Calculated properties

tetragonal KNbO3, +2.4% uniaxial strain along [100], other dimensions held
functional: CHGNet 0.3.0+D3(BJ) (machine-learned potential)
E_strained − E_unstrained: 7.002 meV per atom
uniaxial stress (tension positive): 6.961 GPa

NbO2 (#194)
functional: DFT-LDA
average DOS within approximately ±0.2 eV of the Fermi level: 0.725 states/eV per atom

ZrTe2, sheet
functional: HSEsol
remark: doubtful: this k-mesh is coarse for a metal
workfunction: 4.96 eV

SrGa2 (P6/mmm)
functional: DFT-LDA
average DOS within approximately ±0.2 eV of the Fermi level: 0.430 states/eV per atom
average electron speed at the Fermi level: 5.625 10⁵ m/s
Voigt–Reuss–Hill shear modulus: 36.44 GPa
modulus of elasticity (Hill average): 88.21 GPa
c11: 124.7 GPa
c12: 33.06 GPa

CSi (#194)
functional: r2SCAN meta-GGA
average DOS within approximately ±0.2 eV of the Fermi level: 0.076 states/eV per atom
total energy with respect to the P3m1 structure: 860.7 meV per atom

In2SnTe4 (#166)
functional: rev-vdW-DF2
cell volume per atom: 31.6 Å3/atom

AsSSe2Tl3 (#8), +0.8% uniaxial strain along [001]
functional: DFT (PBE)
maximum distance from Tl to its first-shell neighbors: 3.522 angstrom
mean lateral strain ε_lat: -0.273 %

Pb2SSe (#129), -1.6% uniaxial strain along [001]
functional: DFT (PBEsol)
remark: doubtful
E_strained − E_unstrained: 3.415 meV per atom